θ-aluminum(III) oxide, aluminum vacancy defect, charge 0, spin 3/2, on the Al site with 4 O at a mean 1.77 Å, about C2 symmetry, nucleus: Al with 6 O at 1.86 to 2.03 Å, 4.35 Å from the atom with the most spin, mean of 2 alike; r2SCAN on HSE06 geometries (remark: the ground state is unsure; the isotropic part lacks core polarization); ²⁷Al Fermi contact coupling A<sub>iso</sub>: -3.81 MHz; ²⁷Al dipolar hyperfine coupling b (A<sub>∥</sub> = a<sub>iso</sub> + 2b): 0.26 MHz